Formula & Case & Functional & Remark & Ga 1s XPS binding energy shift (initial-state approximation) referenced to the mean of all Ga sites in the defect-free film [eV] & Defect-induced initial-state shift in the Ga 1s binding energy of the same atom [eV] \\
\hline
a-InGaZnO$_{4}$ (cooling rate 270 K/ps) & Ga atom (bonded to 4 O; 2.72 Å from the defect) at interstitial H (charge -1; as H on metal; nearest metals Ga at 1.8 Å, Zn at 1.8 Å, Zn at 2.0 Å, Ga at 2.7 Å and In at 3.5 Å) & DFT (r2SCAN) & not checked against measurements; a learned potential made the glass; usually not the lowest form at this charge; without the cell's charged background, about 0.2 eV higher per unit of positive charge; with the core hole its sign may differ & 0.03 & 0.01 \\